With r²SCAN + T-matrix and Boltzmann transport, we obtain for a K_Si center in 4H-silicon carbide in P63mc, No. 186 (4H polytype, quasi-cubic (k) Si site, charge +1, 2 unpaired electrons, no free-carrier scattering, 1e20 defects/cm³, averaged over directions) (remark: this method missed its lab check on dopants that give free carriers; leaves out scattering by the defect's spin or reorientation) a lattice thermal conductivity at 300 K (with only the defect's mass change) of 378 W/(m K).